r2SCAN run on interstitial H in amorphous In-Sn oxide (In:Sn = 5:1), charge +1, as a hydroxyl whose O is bonded to In at 2.18 Å, In at 2.22 Å, In at 2.32 Å, with the next O 1.52 Å from H (remark: a learned potential made the glass; this method's wavenumbers just missed their lab check) finished: O-H stretching vibration wavenumber without anharmonic correction = 2529 cm⁻¹, length of the O–H bond = 1.028 Å, Bader charge of the hydrogen atom = 0.63 e
r2SCAN run on interstitial H in amorphous Ga-Sn-Zn oxide (Ga:Sn:Zn = 1:2:4), charge -1, as a hydroxyl whose O is bonded to Ga at 1.89 Å, Zn at 2.09 Å, with the next O 1.86 Å from H (remark: a learned potential made the glass; this method's wavenumbers just missed their lab check) finished: O-H stretching vibration wavenumber without anharmonic correction = 3516 cm⁻¹, length of the O–H bond = 0.975 Å, Bader charge of the hydrogen atom = 0.59 e